Calculated properties

Compound & Space group & Case & Functional & Remark & Result \\
\hline
Ca₂Pd₄SnSi₃ & P4̄m2, #115 & In replacing Sn (InSn), substituted fraction x = 1/4 & HSE06 & - & energy of substitution 0.04 eV \\
Hf₂MnIr & P4/mmm, #123 & - & HISS & - & DOS within ~0.4 eV of EF 0.153 states/eV per atom \\
Mg₁₄AlSn & P312, #149 & neutral Mg vacancy defect (VMg) (next to 1 Al, 10 Mg and 1 Sn), 48-atom cell, chemical potentials of the pure elements & PBEsol & - & formation energy 0.71 eV \\
Cs₂TlSb & Imm2, #44 & (100) face, 13.8 Å slab & HISS+SOC & - & electron affinity (EA) 1.53 eV \\
Pt₂Ni & I4/mmm, #139 & (100) face, 8.1 Å slab & r²SCAN & - & work function φ 4.97 eV \\
PdCuSn₄ & Fmmm, #69 & neutral Pd-on-Cu antisite defect (PdCu), 24-atom cell, chemical potentials of the pure elements & PBEsol & - & formation energy -1.24 eV \\
Nb₂Mo & I4/mmm, #139 & (001) face, 9.7 Å slab & MS-B86bl & - & DOS within ~0.2 eV of EF 1.149 states/eV per atom \\
MnCoGe & P6₃/mmc, #194 & (101̄0) face, 7.0 Å slab & PBEsol & - & work function φ 4.80 eV \\
Cr2CoB2 & P4/mbm & (101) surface, 5.2 Å film & HISS & doubtful & electron affinity (EA) 3.75 eV \\
MnPt6Ni5 & P2/m & - & PBEsol & - & frequency of the lowest Γ-point optical mode (negative values denote imaginary frequencies) 67.47 1/cm \\
AgCu & R3̄m, #166 & - & rMS-RPBEl & - & computed bandgap energy 0.00 eV \\
HfZr₃Ir₄Ni₄ & Cm, #8 & - & HSE06 & - & E_f -0.69 eV/atom \\
MnNi₂S₆ & C2/m, #12 & 2D slab, 1 layer thick & r²SCAN & - & computed bandgap energy 0.40 eV \\
CrTe₂I & C2/m, #12 & - & PBEsol+DMFT & - & largest paramagnetic-state d-shell local moment at long times 3.478 μ_B; largest instantaneous d-shell magnetic moment 3.677 μ_B \\
FeCo₄PdPt₅Cu & Pm, #6 & - & HSE06 & doubtful: the cell isn't fully relaxed & E_f -0.47 eV/atom \\
Sc₃TlB & Pm3̄m, #221 & neutral Sc vacancy defect (VSc), periodic cell with 35 atoms & PBEsol & - & DOS within ~0.4 eV of EF 0.983 states/eV per atom \\
FeNi₅Ga₂ & I4/mmm, #139 & (100) face, 3.7 Å slab & r²SCAN & doubtful & DOS within ~0.2 eV of EF 0.638 states/eV per atom; spin polarisation of the electronic states near the Fermi level -21.31 % \\
BaAg₂GaGe & P4/nmm, #129 & (100) face, 6.8 Å slab & PBEsol & - & work function φ 3.37 eV \\
Al₆C₃N₂ & R3̄m, #166 & Fe replacing Al (FeAl) (next to 3 C), substituted fraction x = 1/24 & LDA & doubtful: it includes the strain energy of another functional's geometry & energy of substitution 2.27 eV \\
CrSbSe & P2₁3, #198 & neutral Sb vacancy defect (VSb), periodic cell with 24 atoms & TASK & - & total magnetic moment per cell 25 μ_B; maximum atom-resolved spin moment 3.733 μ_B \\
Y₄AgAl₃ & P4/mmm, #123 & (110) face, 5.0 Å slab & r²SCAN & - & DOS within ~0.2 eV of EF 0.891 states/eV per atom \\
Zr4ZnIn & C2/m & - & LDA & - & DOS within ~0.2 eV of EF 0.911 states/eV per atom \\
BaIrSbO6 & P312 & - & r²SCAN & doubtful & conduction-band effective mass 3.36 m_e \\
MgSc₆Ir₅ & Immm, #71 & (001) face, 20.6 Å slab & HSE06 & - & DOS within ~0.2 eV of EF 0.414 states/eV per atom \\